Simulation summary

Within r²SCAN+rVV10, a shorted capacitor of wurtzite Al0.67Sc0.33N (0001) between Si-ended CoSi2(111) electrodes (8 cation planes thick, ordered alloy with zigzag chains of the rarer cation, fluorite-type CoSi2 strained to fit the film, abrupt single-domain model, polarized from bottom to top, with one N moved from the film's outermost layer into the electrode at the bottom interface, one per 83 Å², neutral cell) (remark: not checked against measurements; an electrode reconstructed) is found to have a distance from the emptied site to the nearest Si (after relaxation) of 2.74 Å, a distance from the emptied site to the nearest Sc (after relaxation) of 2.09 Å, a distance from the emptied site to the nearest N (after relaxation) of 2.95 Å, a distance from the emptied site to the nearest Co (after relaxation) of 1.31 Å, a distance from the emptied site to the nearest Al (after relaxation) of 1.67 Å and a distance from the moved N to the nearest Si (after relaxation) of 1.78 Å.